Within vdW-DF-cx, Tb₃ThC₂ (space group R3̄m) (remark: 4f moments left out) is found to have a total magnetic moment per atom of 0.00 μB/atom.
Within DFT-r2SCAN, Li₂Ti₃Sb₃ (space group P6₃/mcm) is found to have a total magnetic moment per atom of 0.00 μB/atom.
HgGa₂Si₆Se₂ (space group P3̄m1) was studied in r2SCAN+rVV10, where its total magnetic moment per atom equals 0.00 μB/atom.
Within r2SCAN+U, MgFeScO₄ (space group P4₁22) is found to have a total magnetic moment per atom of 0.00 μB/atom.
ZnHf₂S₄ (space group Fd3̄m) was studied in DFT-r2SCAN, where its total magnetic moment per atom equals 0.00 μB/atom.
Li3Ta3OS2F12 (space group P4/n) was studied in r2SCANh, where its total magnetic moment per atom equals 0.00 μB/atom.
TlBa₂F₇ (space group P2₁/c) was studied in r2SCAN+rVV10, where its total magnetic moment per atom equals 0.00 μB/atom.
InGeF6 (space group R-3) was studied in r2SCAN+rVV10, where its total magnetic moment per atom equals 0.00 μB/atom.
Ca₂LuCu₂Si₂S (space group R3̄m) was studied in DFT-r2SCAN, where its total magnetic moment per atom equals 0.00 μB/atom.
Within r2SCAN+U, La2CuScO6 (space group P21/c) is found to have a total magnetic moment per atom of 0.00 μB/atom.
Within DFT-HSE06, Bi4Ge3O12 (space group I-43d) is found to have a total magnetic moment per atom of 0.00 μB/atom.
TlBa₂Sr₂V₃O₁₂ (space group P2₁/m) was studied in DFT-r2SCAN, where its total magnetic moment per atom equals 0.00 μB/atom.